compound; space group; case; method; density of states within about 0.2 eV of the Fermi level [states/eV per atom]
Ta5NbW6; Immm, #71; (001)-oriented surface, film thickness 13.6 Å; r2SCAN; 0.790
Hf2TaSe3Te3; Cm, #8; sheet, 1 monolayer; rVV10; 0.427